Within r2SCAN, a sheet of Hf2ZrTiN4Br4 (+0.75% biaxial strain in its plane) (remark: doubtful) is found to have an ionization potential of 6.74 eV.
A two-dimensional (2D) nanosheet of GaS (gallium sulfide) was studied in PBEsol, where its ionization potential equals 6.26 eV.
A two-dimensional (2D) nanosheet of MnBi<sub>2</sub>Te<sub>4</sub> (manganese bismuth telluride) was studied in PBEsol, where its ionization potential equals 4.66 eV.
A two-dimensional (2D) nanosheet of GeMnP<sub>2</sub>S<sub>6</sub> (keeping the MnP<sub>2</sub>GeSe<sub>6</sub> lattice) was studied in PBEsol, where its ionization potential equals 5.79 eV.
A two-dimensional (2D) nanosheet of GaTe (gallium telluride) (keeping the GaSe lattice) was studied in SCAN, where its ionization potential equals 4.51 eV.
A sheet of SnSe (+4.5% biaxial strain in its plane) was studied in r2SCAN (remark: doubtful: it relaxed to a cell whose proportions differ from the given one's by over 8%), where its ionization potential equals 5.15 eV.
A two-dimensional (2D) nanosheet of Ge<sub>2</sub>S<sub>5</sub>Sc<sub>2</sub> was studied in vdW-DF, where its ionization potential equals 6.20 eV.
Within HSE06, a two-dimensional (2D) nanosheet of Sb<sub>2</sub>SnTe<sub>4</sub> (remark: doubtful: the step to a band edge, which was taken from another method's bands, may not hold here) is found to have an ionization potential of 4.92 eV.
Within LDA, a two-dimensional (2D) nanosheet of BiSbSe<sub>3</sub> (+1.2% in-plane biaxial strain) (remark: doubtful) is found to have an ionization potential of 6.01 eV.
A two-dimensional (2D) nanosheet of S<sub>3</sub>Se<sub>3</sub>Zr<sub>2</sub> (+2% in-plane biaxial strain) was studied in PBE (remark: doubtful), where its ionization potential equals 5.35 eV.
Within r2SCAN, a two-dimensional (2D) nanosheet of Pb<sub>2</sub>SSe (+0.5% in-plane biaxial strain) is found to have an ionization potential of 4.47 eV.
A two-dimensional (2D) nanosheet of C<sub>5</sub>Si<sub>3</sub> (-0.8% in-plane biaxial strain) was studied in r2SCAN (remark: doubtful), where its ionization potential equals 4.93 eV.
Within WC, a two-dimensional (2D) nanosheet of PbCdBr<sub>4</sub> (lead cadmium bromide) (+1% in-plane biaxial strain) is found to have an ionization potential of 6.75 eV.
A two-dimensional (2D) nanosheet of Cl<sub>2</sub>I<sub>2</sub>MnPb (+1.2% in-plane biaxial strain) was studied in HSE03, where its ionization potential equals 6.67 eV.
A two-dimensional (2D) nanosheet of PbBi<sub>2</sub>Se<sub>4</sub> (lead bismuth selenide) (uniaxially strained in-plane by +1%, normal to a shortest lattice vector) was studied in PBEsol, where its ionization potential equals 5.92 eV.
A two-dimensional (2D) nanosheet of Ge<sub>3</sub>O<sub>9</sub>Sb<sub>2</sub> (uniaxially strained in-plane by +1%, normal to a shortest lattice vector) was studied in PBE0@PBE, where its ionization potential equals 7.75 eV.
Within PBEsol, a sheet of GeCrTe3 (+0.8% biaxial strain in its plane) is found to have an ionization potential of 4.98 eV.
Within LDA, a sheet of BiSbTe3 is found to have an ionization potential of 5.24 eV.
Within HSE06, a two-dimensional (2D) nanosheet of ZrTiS<sub>6</sub> (zirconium titanium sulfide) (+1.5% in-plane biaxial strain) (remark: doubtful) is found to have an ionization potential of 6.43 eV.
Within HSE06@PBE, a sheet of Sb2Se2Te (-1.5% biaxial strain in its plane) is found to have an ionization potential of 5.62 eV.
A sheet of MoSe2 was studied in HSE06, where its ionization potential equals 5.78 eV.
A two-dimensional (2D) nanosheet of GaSe (gallium selenide) was studied in r2SCAN, where its ionization potential equals 6.07 eV.
Within PBE, a two-dimensional (2D) nanosheet of ZrS<sub>2</sub> (zirconium sulfide) (keeping the SnS<sub>2</sub> lattice) is found to have an ionization potential of 6.48 eV.
Within LDA, a two-dimensional (2D) nanosheet of SnPtS<sub>4</sub> (tin platinum sulfide) is found to have an ionization potential of 6.30 eV.
Within PBE, a sheet of MnBi2Se4 is found to have an ionization potential of 5.26 eV.
Within HSE06@PBE, a two-dimensional (2D) nanosheet of SeTeW (uniaxially strained by +1% along a shortest lattice vector) is found to have an ionization potential of 4.95 eV.
Within PBE, a two-dimensional (2D) nanosheet of BiInSe<sub>2</sub>Te (remark: doubtful) is found to have an ionization potential of 5.76 eV.
Within PBEsol, a two-dimensional (2D) nanosheet of PtTe<sub>2</sub> (platinum telluride) is found to have an ionization potential of 4.79 eV.
Within PBE, a two-dimensional (2D) nanosheet of BiSb<sub>2</sub>ScTe<sub>6</sub> (+1% in-plane biaxial strain) (remark: doubtful) is found to have an ionization potential of 4.85 eV.
A sheet of BiScSeTe2 (+4.8% uniaxial strain along a shortest lattice vector, other dimensions held) was studied in PBEsol, where its ionization potential equals 5.57 eV.
Within PBE, a two-dimensional (2D) nanosheet of WS<sub>2</sub> (tungsten sulfide) (+1.5% in-plane biaxial strain) is found to have an ionization potential of 5.45 eV.
Within HSE06, a two-dimensional (2D) nanosheet of SSeSn is found to have an ionization potential of 6.74 eV.